Within PBEsol + Boltzmann transport, fcc Cu(111) with one adsorbed Cu atom per cell (in-plane cell area 89 Å²) (remark: the same calculation in r2SCAN missed its lab check) is found to have a 1 − p, with p the Fuchs specularity parameter (0 for specular reflection) of 0.341, a slope of film resistivity versus inverse thickness per surface, thick-film limit of 3.94 μΩ cm nm, a σ_diff per defect of 12.4 Å² and an increase in ρt over the clean surface, normalized to 1 defect per nm² of 1.43 μΩ cm nm.
single Cl atom adsorbed on the fcc Ir(110) surface in each periodic cell (in-plane cell area 125 Å²) was studied in PBEsol + Boltzmann transport (remark: the same calculation in r2SCAN missed its lab check), where its 1 − p, with p the Fuchs specularity parameter (0 for specular reflection) equals 0.560, its resistivity increase due to surface scattering times film thickness, per surface, for thick films, averaged over the direction of current flow equals 3.89 μΩ cm nm, its surface-scattering contribution to the resistivity–thickness product per surface, thick-film limit, current along [1-10] equals 2.95 μΩ cm nm, its surface-scattering contribution to the resistivity–thickness product per surface, thick-film limit, current along [001] equals 4.83 μΩ cm nm, its σ_diff per defect equals 9.0 Å² and its increase in ρt over the clean surface, normalized to 1 defect per nm² equals 0.62 μΩ cm nm.
hcp Ru(10-10) with a flat, clean surface (cut with its top layer 1.56 Å above the next, primitive surface cell) was studied in PBEsol + Boltzmann transport (remark: the same calculation in r2SCAN missed its lab check), where its 1 − p, with p the Fuchs specularity parameter (0 for specular reflection) equals 0.298, its resistivity increase due to surface scattering times film thickness, per surface, for thick films, averaged over the direction of current flow equals 2.02 μΩ cm nm, its surface-scattering contribution to the resistivity–thickness product per surface, thick-film limit, current along [1-210] equals 2.45 μΩ cm nm, its surface-scattering contribution to the resistivity–thickness product per surface, thick-film limit, current along [0001] equals 1.59 μΩ cm nm, its surface diffuseness 1 − p of the unrelaxed structure (0 = fully specular) equals 0.272 and its (ρ − ρ_bulk)·d per surface of a thick film in the fully diffuse limit equals 6.78 μΩ cm nm.